DFT results

Sr2BiFeO6 (P21/c) was studied in r2SCAN+U, where its V/N equals 13.3 Å^3/atom.
PbZr₃O₂ (P-4m2, no. 115) was studied in r2SCAN+rVV10, where its V/N equals 16.9 Å^3/atom.